Within r²SCAN+rVV10, one CH4 molecule in compacted amorphous SiO2 (site of lowest insertion energy in one supercell, nearest atom of the unperturbed glass 2.45 Å from its center, tightest contact H–O 2.18 Å, thermal motion neglected) (remark: the glass is a bond-switching model) is found to have a 13th highest harmonic frequency from the guest-only partial Hessian of 220 cm⁻¹, a 14th highest harmonic frequency from the guest-only partial Hessian of 200 cm⁻¹ and a 15th highest harmonic frequency from the guest-only partial Hessian of 140 cm⁻¹.
One Xe atom in OSG network (SiCOH) of composition Si30C10O55H30 with a third as many CH3 groups as silicon atoms (site of lowest insertion energy in one supercell, nearest atom of the unperturbed glass 3.11 Å from its center, tightest contact Xe–H 3.24 Å, thermal motion neglected) was studied in r²SCAN+rVV10 (remark: the glass is a bond-switching model), where its guest harm. vib. freq. (highest, glass fixed) equals 30 cm⁻¹, its harmonic vibrational frequency of the guest's 2nd highest mode with the glass atoms frozen equals 30 cm⁻¹ and its rigid-host harmonic frequency ω of guest mode 3 (in descending order of frequency) equals 20 cm⁻¹.
One N2 molecule in amorphous hydrogenated silicon carbonitride (a-SiCN:H) containing 21 at.% hydrogen (Si46N32C26H28 model) (at one cell's bottleneck, in a ring of 11 Si, 5 C and 6 N atoms, centred 1.77 Å from the nearest atom of the undisturbed glass, closest contact N to H 2.08 Å, at the transition state) was studied in r²SCAN+rVV10 (remark: the glass is a bond-switching model; for the intact gas, which may also react with the glass; the top is approximate, as no saddle converged), where its guest harm. vib. freq. (highest, glass fixed) equals 2480 cm⁻¹, its harmonic vibrational frequency of the guest's 2nd highest mode with the glass atoms frozen equals 270 cm⁻¹, its rigid-host harmonic frequency ω of guest mode 3 (in descending order of frequency) equals 180 cm⁻¹, its 4th highest harmonic frequency from the guest-only partial Hessian equals 150 cm⁻¹ and its 5th highest harmonic frequency from the guest-only partial Hessian equals 70 cm⁻¹.
Within r²SCAN+rVV10, one H2O molecule in amorphous hydrogenated silicon carbonitride (a-SiCN:H) containing 39 at.% hydrogen (Si36N22C28H54 model) (bottleneck of one cell, centre to nearest atom in the undisturbed glass: 1.94 Å, closest contact: H–H 1.90 Å, transition state) (remark: the glass is a bond-switching model; for the intact gas, which may also react with the glass) is found to have a guest harm. vib. freq. (highest, glass fixed) of 3840 cm⁻¹, a harmonic vibrational frequency of the guest's 2nd highest mode with the glass atoms frozen of 3720 cm⁻¹, a rigid-host harmonic frequency ω of guest mode 3 (in descending order of frequency) of 1580 cm⁻¹, a 4th highest harmonic frequency from the guest-only partial Hessian of 400 cm⁻¹, a 5th highest harmonic frequency from the guest-only partial Hessian of 340 cm⁻¹ and a 6th highest harmonic frequency from the guest-only partial Hessian of 310 cm⁻¹.
Within r²SCAN+rVV10, one HF molecule in non-crystalline silicon oxycarbide containing 9 atom % C but no H (simulation cell Si42C10O64) (transition state at the bottleneck of one cell, in a ring of 13 Si, 1 C and 12 O atoms, centered 2.87 Å from the nearest atom of the unperturbed glass, shortest contact H–O 2.29 Å) (remark: the glass is a bond-switching model; for the intact gas, which may also react with the glass; a lower path may be missing) is found to have a guest harm. vib. freq. (highest, glass fixed) of 3980 cm⁻¹, a harmonic vibrational frequency of the guest's 2nd highest mode with the glass atoms frozen of 380 cm⁻¹, a rigid-host harmonic frequency ω of guest mode 3 (in descending order of frequency) of 130 cm⁻¹, a 4th highest harmonic frequency from the guest-only partial Hessian of 90 cm⁻¹ and a 5th highest harmonic frequency from the guest-only partial Hessian of 70 cm⁻¹.
One NH3 molecule in Si22C22O33H66 model of organosilicate glass (SiCOH) with a methyl-to-silicon ratio of 1 (site of lowest insertion energy in one supercell, nearest atom of the unperturbed glass 2.46 Å from its center, tightest contact H–O 2.27 Å, thermal motion neglected) was studied in r²SCAN+rVV10 (remark: the glass is a bond-switching model), where its guest harm. vib. freq. (highest, glass fixed) equals 3560 cm⁻¹, its harmonic vibrational frequency of the guest's 2nd highest mode with the glass atoms frozen equals 3540 cm⁻¹, its rigid-host harmonic frequency ω of guest mode 3 (in descending order of frequency) equals 3430 cm⁻¹, its 4th highest harmonic frequency from the guest-only partial Hessian equals 1660 cm⁻¹, its 5th highest harmonic frequency from the guest-only partial Hessian equals 1640 cm⁻¹ and its 6th highest harmonic frequency from the guest-only partial Hessian equals 1090 cm⁻¹.
One Ar atom in H-containing amorphous SiBCN (8 at.% H, simulated as Si28B24N54C8H10) (site of lowest insertion energy in one supercell, nearest atom of the unperturbed glass 2.98 Å from its center, tightest contact Ar–H 2.99 Å, thermal motion neglected) was studied in r²SCAN+rVV10 (remark: the glass is a bond-switching model), where its guest harm. vib. freq. (highest, glass fixed) equals 110 cm⁻¹, its harmonic vibrational frequency of the guest's 2nd highest mode with the glass atoms frozen equals 50 cm⁻¹ and its rigid-host harmonic frequency ω of guest mode 3 (in descending order of frequency) equals 50 cm⁻¹.
Within r²SCAN+rVV10, one CH4 molecule in hydrogenated amorphous silicon, with 10% H (modelled as H12Si108) (at one cell's bottleneck, in a ring of 9 Si atoms, centred 1.64 Å from the nearest atom of the undisturbed glass, closest contact H to H 1.96 Å, at the transition state) (remark: a learned potential made the glass; bonds of the glass change; a lower path may be missing) is found to have a 13th highest harmonic frequency from the guest-only partial Hessian of 320 cm⁻¹ and a 14th highest harmonic frequency from the guest-only partial Hessian of 200 cm⁻¹.
One H2 molecule in amorphous organosilica (SiCOH) with a quarter of its siloxane linkages replaced by Si-CH2-Si (represented by Si32C16O48H32) (static geometry at the minimum-energy site of one simulation cell, centre 2.84 Å from the closest atom of the guest-free glass, closest contact H···H = 2.79 Å) was studied in r²SCAN+rVV10 (remark: the glass is a bond-switching model), where its guest harm. vib. freq. (highest, glass fixed) equals 4360 cm⁻¹, its harmonic vibrational frequency of the guest's 2nd highest mode with the glass atoms frozen equals 240 cm⁻¹, its rigid-host harmonic frequency ω of guest mode 3 (in descending order of frequency) equals 220 cm⁻¹, its 4th highest harmonic frequency from the guest-only partial Hessian equals 130 cm⁻¹ and its 5th highest harmonic frequency from the guest-only partial Hessian equals 120 cm⁻¹.
One CO molecule in porous OSG (SiCOH) with CH3/Si = 2/3 (Si27C18O45H54 cell) (site of lowest insertion energy in one supercell, nearest atom of the unperturbed glass 3.28 Å from its center, tightest contact C–H 3.03 Å, thermal motion neglected) was studied in r²SCAN+rVV10 (remark: the glass is a bond-switching model), where its guest harm. vib. freq. (highest, glass fixed) equals 2190 cm⁻¹, its harmonic vibrational frequency of the guest's 2nd highest mode with the glass atoms frozen equals 100 cm⁻¹, its rigid-host harmonic frequency ω of guest mode 3 (in descending order of frequency) equals 80 cm⁻¹, its 4th highest harmonic frequency from the guest-only partial Hessian equals 60 cm⁻¹ and its 5th highest harmonic frequency from the guest-only partial Hessian equals 40 cm⁻¹.
Within r²SCAN+rVV10, one CO2 molecule in P2O5-SiO2 glass with an atomic ratio Si:P of 8:1 (model composition Si32P4O74) (at the top of the barrier for crossing a ring of 10 Si and 10 O at one periodic cell's bottleneck, centred 2.09 Å from the nearest atom of the undisturbed structure, closest gas–glass contact C–O 2.52 Å) (remark: the glass is a bond-switching model) is found to have a 7th highest harmonic frequency from the guest-only partial Hessian of 160 cm⁻¹ and a 8th highest harmonic frequency from the guest-only partial Hessian of 150 cm⁻¹.
One H2 molecule in fluorosilicate glass (SiOF) with 7% F (modelled as Si36F8O68) (at one cell's bottleneck, in a ring of 12 Si and 12 O atoms, centred 2.5 Å from the nearest atom of the undisturbed glass, closest contact H to O 2.39 Å, at the transition state) was studied in r²SCAN+rVV10 (remark: the glass is a bond-switching model), where its guest harm. vib. freq. (highest, glass fixed) equals 4400 cm⁻¹, its harmonic vibrational frequency of the guest's 2nd highest mode with the glass atoms frozen equals 420 cm⁻¹, its rigid-host harmonic frequency ω of guest mode 3 (in descending order of frequency) equals 280 cm⁻¹, its 4th highest harmonic frequency from the guest-only partial Hessian equals 260 cm⁻¹ and its 5th highest harmonic frequency from the guest-only partial Hessian equals 170 cm⁻¹.
Within r²SCAN+rVV10, one NH3 molecule in Si4O5N2 in the amorphous state (site of lowest insertion energy in one supercell, nearest atom of the unperturbed glass 2.32 Å from its center, tightest contact N–Si 2.01 Å, thermal motion neglected) (remark: a learned potential made the glass) is found to have a 7th highest harmonic frequency from the guest-only partial Hessian of 800 cm⁻¹, a 8th highest harmonic frequency from the guest-only partial Hessian of 760 cm⁻¹, a 9th highest harmonic frequency from the guest-only partial Hessian of 370 cm⁻¹, a 10th highest harmonic frequency from the guest-only partial Hessian of 250 cm⁻¹, a 11th highest harmonic frequency from the guest-only partial Hessian of 200 cm⁻¹ and a 12th highest harmonic frequency from the guest-only partial Hessian of 180 cm⁻¹.
Within r²SCAN+rVV10, one H2 molecule in HfSiO4 in the amorphous state (site of lowest insertion energy in one supercell, nearest atom of the unperturbed glass 2.63 Å from its center, tightest contact H–O 2.26 Å, thermal motion neglected) (remark: a learned potential made the glass) is found to have a guest harm. vib. freq. (highest, glass fixed) of 4270 cm⁻¹, a harmonic vibrational frequency of the guest's 2nd highest mode with the glass atoms frozen of 570 cm⁻¹, a rigid-host harmonic frequency ω of guest mode 3 (in descending order of frequency) of 390 cm⁻¹, a 4th highest harmonic frequency from the guest-only partial Hessian of 320 cm⁻¹, a 5th highest harmonic frequency from the guest-only partial Hessian of 250 cm⁻¹ and a 6th highest harmonic frequency from the guest-only partial Hessian of 190 cm⁻¹.
One He atom in hydrogenated amorphous carbon with 36 atomic percent hydrogen (simulated as C96H54) (site of lowest insertion energy in one supercell, nearest atom of the unperturbed glass 2.48 Å from its center, tightest contact He–H 2.50 Å, thermal motion neglected) was studied in r²SCAN+rVV10 (remark: the glass is a bond-switching model), where its guest harm. vib. freq. (highest, glass fixed) equals 180 cm⁻¹ and its harmonic vibrational frequency of the guest's 2nd highest mode with the glass atoms frozen equals 120 cm⁻¹.